gaseous Ti(NMe2), name: (dimethylamido)titanium by ωB97M-V//ωB97X-D3(BJ) (remark: a ground state's spin is unsure) -> multiplicity of the electronic ground state 4
gaseous ZrClBr⁻, anion of: bromochlorozirconium by ωB97M-V//ωB97X-D3(BJ) (remark: a ground state's spin is unsure) -> multiplicity of the electronic ground state 2
gaseous MoCl2I⁺, cation of: dichloroiodomolybdenum by ωB97M-V//ωB97X-D3(BJ) -> multiplicity of the electronic ground state 3
gaseous ZrCl3 by ωB97M-V//ωB97X-D3(BJ) -> ground-state spin multiplicity (2S+1) 2
gaseous Ir(MeCp)2⁺, cation of: bis(methylcyclopentadienyl)iridium by ωB97M-V//ωB97X-D3(BJ) -> multiplicity of the electronic ground state 1
gaseous MoO(OEt)⁻, anion of: ethoxooxomolybdenum by ωB97M-V//ωB97X-D3(BJ) -> multiplicity of the electronic ground state 3
gaseous Rh(CH3C(O)CHC(CH2)O)(cod), cod: 1,5-cyclooctadiene by ωB97M-V//ωB97X-D3(BJ) -> ground-state spin multiplicity (2S+1) 2
gaseous CrBr3⁺, cation of: chromium tribromide by ωB97M-V//ωB97X-D3(BJ) (remark: a ground state's spin is unsure; spin-contaminated) -> multiplicity of the electronic ground state 3
gaseous BiCl⁻, anion of: bismuth monochloride by ωB97M-V//ωB97X-D3(BJ) -> multiplicity of the electronic ground state 2
gaseous MoO2(OiPr)⁻, anion of: isopropoxodioxomolybdenum by ωB97M-V//ωB97X-D3(BJ) -> multiplicity of the electronic ground state 1
gaseous Rh(SiH3)(CO)⁻, anion of: carbonyl(silyl)rhodium by ωB97M-V//ωB97X-D3(BJ) -> multiplicity of the electronic ground state 2
gaseous Ga(NEtMe) by ωB97M-V//PBE0-D3(BJ) -> ground-state spin multiplicity (2S+1) 1